Computed values

We ran GGA-PBEsol on diffusion of Zn along the (11$\bar{2}$1)[1$\bar{1}$00] symmetric tilt GB in hcp Ru (remark: the same calculation in r2SCAN missed its lab check) and found that its substitutional zinc energy relative to the most stable zinc state there is 0.00 eV and its relative energy of the substitutional Zn–vacancy pair on Ru sites, referenced to the most stable Zn state there is 1.95 eV. When Zn diffusion along the coincidence interface of Cu(111) with bcc Ta(110) (matched at 14:10 surface cells, rotated by 10.2°, Ta strained by 3.1% and -2.7%) is calculated with RPBE (remark: the same calculation in r2SCAN missed its lab check; an idealized interface), the substitutional zinc energy relative to the most stable zinc state there is 0.00 eV and the relative energy of the substitutional Zn–vacancy pair on Cu sites, referenced to the most stable Zn state there is 0.52 eV.